HSE03 run on TiVO4, (010)-oriented slab, thickness ≈ 8 Å, indexed as {100} in the underlying tetragonal cell, Se substituted for the outermost O finished: largest on-site spin moment = 0.841 μ_B